First-principles data

r2SCAN gives orthorhombic Al<sub>2</sub>TeO<sub>6</sub> (101) (Pnma) a surface energy of 1.1 J/m2.

r2SCAN predicts that the (100) surface of CsSr3Zn3Si20 (P42/mmc) has a surface energy of 0.9 J/m2.

r2SCAN+U+rVV10 gives orthorhombic CrCuO<sub>4</sub> (021) (Pnma) a surface energy of 0.6 J/m2.

r2SCAN predicts that hexagonal Nb<sub>3</sub>AlO<sub>6</sub> (11-22) (P6<sub>3</sub>22) has a surface energy of 1.8 J/m2.

r2SCAN gives rhombohedral Mo<sub>6</sub>MgO<sub>12</sub> (21-31) (R-3) (remark: may be polar) a surface energy of 1.6 J/m2.

r2SCAN predicts that tetragonal Al<sub>2</sub>GaMn (110) (I4/mmm) has a surface energy of 1.1 J/m2.

r2SCAN predicts that the (110) surface of NaAlSe2 (I-42d) has a surface energy of 0.5 J/m2.

r2SCAN predicts that triclinic GaZn<sub>2</sub>F<sub>7</sub> (01-1) (P-1) has a surface energy of 0.5 J/m2.